First-principles data

Calculations on the band of the Si-O stretch of OH bonded to Si (mixed with the motion of the slab's own bonds; one mode per cell) at the reacting site after the step O-Hf(OMe)3* + H2S → O-Hf(OMe)2(SH)* + MeOH (earlier: Hf(OMe)4 monomer binds at O-H and loses OMe as MeOH) on hydroxylated α-cristobalite SiO2(101) (single silanols, 4.9 OH/nm²) (1.6 nm² cell) with r²SCAN+rVV10 (remark: such values missed their lab check in r2SCAN+rVV10; the product may have lower forms) yield a band position (harmonic approximation) of 943 cm⁻¹ and a harmonic band position after H → D exchange of 918 cm⁻¹.